First-principles data

formula  case  method  remark  result
adsorbed Al(CH3)2F on Rh(211)  -  r²SCAN+rVV10//rev-vdW-DF2  the same calculation in rev-vdW-DF2 missed its lab check; some starts fell apart, so it may be short-lived; the slab's lower magnetic state isn't used  energy of adsorption (negative = exothermic) -2.77 eV; formation energy w.r.t. Al(s) + CH4(g) + HF(g) + H2(g) -2.77 eV
SiF2 on am-HfO2 with a surface OH concentration of 6.7×10¹⁴ cm⁻²  coverage 0.84 per nm², intact  rev-vdW-DF2//r²SCAN+rVV10  not checked against measurements; one small patch, and a learned potential made the glass  adsorption energy, defined as E(adsorbate/surface) − E(surface) − E(free adsorbate) -1.11 eV
H2 on clean Co(0001)  coverage 1.19 per nm², intact  vdW-DF2  the same calculation in r2SCAN+rVV10 missed its lab check; partly dissociated, with a bond stretched by over 18%; at best metastable, as a reacted form is lower in r2SCAN+rVV10  adsorption energy, defined as E(adsorbate/surface) − E(surface) − E(free adsorbate) 0.06 eV
hexamethyldisiloxane adsorbed on hydroxylated α-Al2O3(0001), with 15.3 bridging OH per nm²  coverage 0.73 per nm², intact  ωB97M-V//r²SCAN+rVV10  not checked against measurements  adsorption energy, defined as E(adsorbate/surface) − E(surface) − E(free adsorbate) -0.84 eV